Calculated properties

Compound  Space group  Theory  Result
Ba2ThCd2Sb4  C2/m  r²SCAN+rVV10  band centre from the valence band top (filled shells, Cd 4d) -9.23 eV; electrons per atom (filled shells, Sb 5s) 1.7; band centre from the valence band top (filled shells, Sb 5s) -8.98 eV; electrons per atom (filled shells, Sb 5p) 4.4; band centre from the valence band top (filled shells, Sb 5p) -2.08 eV
KCoFe(PO4)2  P21/c  r²SCAN+U  electrons per atom (filled shells, K 3p) 6.0; band centre from the valence band top (filled shells, K 3p) -11.76 eV; electrons per atom (filled shells, Co 3d) 7.2; band centre from the valence band top (filled shells, Co 3d) -2.47 eV; electrons per atom (filled shells, Fe 3d) 5.6; band centre from the valence band top (filled shells, Fe 3d) -6.23 eV
Li2ScOsO6  P21/c  r2SCAN  sizes of spin moments (with spin-orbit coupling, Os) 0.35 μB; net spin moment (with spin-orbit coupling) 0.76 μB per formula unit
LiEu4B3N6  Im-3m  r2SCAN  electrons per atom (filled shells, N 2p) 4.1; band centre from the Fermi level (filled shells, N 2p) -5.06 eV